DFT results

r²SCAN predicts that a (11-20)-oriented TiTa2NbMo4 surface (space group R-3m, No. 166) (9.0 Å film) has an electronic DOS in a window of about ±0.2 eV centered on the Fermi energy of 0.912 states/eV per atom.
r2SCAN+rVV10 gives Ti3TaCoAl5 (space group P4mm, No. 99) an electronic DOS in a window of about ±0.2 eV centered on the Fermi energy of 0.661 states/eV per atom.
optB86b-vdW gives a (100)-oriented ZrTiN surface (space group Pmmn, No. 59) (9.5 Å film) an electronic DOS in a window of about ±0.2 eV centered on the Fermi energy of 0.843 states/eV per atom.
r²SCAN gives the (10-10) surface of Ti3W3Al2 (space group R32) (10.2 Å film) an electronic DOS in a window of about ±0.2 eV centered on the Fermi energy of 0.924 states/eV per atom.